Computed values

SrCaYAgSe4 [P2/m, #10], (001)-plane biaxial strain: +1.6% by HSE06 -> calculated min. direct gap 2.312 eV